{"formula": "LaPd₃/6H-SiC(0001) metal-semiconductor junction", "xc": "r2SCAN with HSE06 band edges", "remark": "this method failed its lab check", "electron barrier height [eV]": 1.14, "hole barrier height [eV]": 1.76}
{"formula": "Bi(0001) on top of HfGeO₄(001)", "xc": "r2SCAN+rVV10", "remark": "this method failed a lab check: a work of adhesion's change between two substrates", "ideal work of separation [J/m2]": 0.29, "interfacial work of adhesion (bounded above by 2γ of the metal) [J/m2]": 0.29, "θc [degrees]": 93}
{"formula": "cubic AlSb(100) on PbFCl-type LaSF(001)", "xc": "r2SCAN+rVV10 with HSE06 band edges", "valence band offset ΔEv (positive if lower in LaSF) [eV]": 2.22, "conduction band offset ΔEc (positive if lower in LaSF) [eV]": 1.42}
{"formula": "orthorhombic AuSn₄(010)/cubic ZrN(100) junction", "xc": "r2SCAN+rVV10", "ideal work of separation [J/m2]": 1.41, "shortest interatomic distance across the interface [Å]": 2.43, "Φ(AuSn₄) − Φ(ZrN) [eV]": 2.17}
{"formula": "R-3c TeO3(0001) on P63/mmc MoTe2(0001)", "xc": "r2SCAN+rVV10", "ideal work of separation [J/m2]": 1.24, "shortest interatomic distance across the interface [Å]": 1.90, "interface dipole barrier [eV]": 3.31}
{"formula": "cubic SiGe(110)/monoclinic Cu₂GeSe₃(010) junction", "xc": "r2SCAN+rVV10", "ideal work of separation [J/m2]": 1.99, "shortest interatomic distance across the interface [Å]": 2.32, "interface dipole barrier [eV]": -0.06}
{"formula": "ML MoS₂–amorphous Y₀.₆Hf₀.₄O₁.₇ interface", "xc": "r2SCAN meta-GGA", "remark": "a learned potential made the glass; this method failed its lab check", "dielectric film density [g/cc]": 6.639, "ion-clamped dielectric constant of the insulator": 3.904}
{"formula": "Ag(111) on top of LiTaO₃(112̄0)", "xc": "r2SCAN+rVV10", "interfacial distance [Å]": 2.15}